Calculated properties

MnRu$_3$Si$_4$ (No. 4) / DFT-r2SCAN / modulus of elasticity in shear: 106 GPa / modulus of elasticity in tension: 271 GPa
Y$_2$VO$_5$ (No. 15) / r2SCAN+U / modulus of elasticity in shear: 50 GPa / modulus of elasticity in tension: 127 GPa
TcOsSb$_4$ (No. 10) / DFT-r2SCAN / modulus of elasticity in shear: 81 GPa / modulus of elasticity in tension: 201 GPa
Mo$_3$Mn (No. 123) / DFT-r2SCAN / modulus of elasticity in shear: 89 GPa / modulus of elasticity in tension: 233 GPa
MnCo2Ru2B (P63/mmc) / DFT-r2SCAN / modulus of elasticity in shear: 107 GPa / modulus of elasticity in tension: 278 GPa
B2 MgAu (Pm-3m) / DFT-r2SCAN / modulus of elasticity in shear: 33 GPa / modulus of elasticity in tension: 90 GPa
FeAuF5 (C2/c) / r2SCAN+rVV10 / modulus of elasticity in shear: 18 GPa / modulus of elasticity in tension: 44 GPa
Bi$_2$MnO$_4$ (No. 14) / DFT-r2SCAN / modulus of elasticity in shear: 18 GPa / modulus of elasticity in tension: 47 GPa